Q: What does HSE06 on r²SCAN+rVV10 geometries give for a WSe2 multilayer of 6 layers in AbA CaC AbA CaC AbA BcB order (stacking listed bottom to top, anions in uppercase) (remark: not checked against measurements)?
A: The CBM weight on layer 5 from the bottom is 14 % and the CBM weight on layer 6 from the bottom is 3 %.

Task: estimate the HSE06 on r²SCAN+rVV10 geometries result for a 6-layer stack of MoS2 in AbA BcB CaC BcB CaC BcB stacking (sites lettered from the bottom, anions in capitals) (remark: not checked against measurements).
Answer: CBM weight on layer 5 from the bottom 0.00 % and CBM weight on layer 6 from the bottom 0.00 %